Calculations on W at the Σ7 (321)[-111] symmetric tilt grain boundary in fcc Ir (substituting on the most open Ir site, one solute atom per 0.83 nm²) with r2SCAN meta-GGA (remark: this method missed its lab check) yield a solute segregation energy, referenced to a substitutional site in bulk Ir (negative values favour segregation) of 0.09 eV.